First-principles data

## product complex (PC) of WF6(g) + Si(OH)(OSiH3)3(g) → W(OH)F5(g) + SiF(OSiH3)3(g), singlet; second reactant: a molecular model of a lone silanol; surface modeled: silica
ωB97X-D3(BJ) results
distance between the Si and F atoms that become bonded in the reaction: 1.59 Å
Mayer bond order for the silicon–fluorine bond established in the course of the reaction: 1.22

## the transition state of the gas-phase ligand exchange AlF3 + SiH(CH3)3 → AlHF2 + SiF(CH3)3, singlet path
ωB97X-D3(BJ) results
distance between the Si and F atoms of the bond being made: 2.01 Å
Mayer bond order of the incipient Si···F bond: 0.40

## the transition state of the gas-phase ligand exchange AlHF2 + SiH4 → AlH2F + SiH3F, singlet path
ωB97X-D3(BJ) results
distance between the Si and F atoms of the bond being made: 1.87 Å
Mayer bond order of the incipient Si···F bond: 0.52

## transition state for the gas-phase ligand-exchange reaction RuOF4 + SiCl4 → RuOClF3 + SiCl3F, S = 0 pathway
ωB97X-D3(BJ) results
distance between the Si and F atoms of the bond being made: 2.15 Å
Mayer bond order of the incipient Si···F bond: 0.30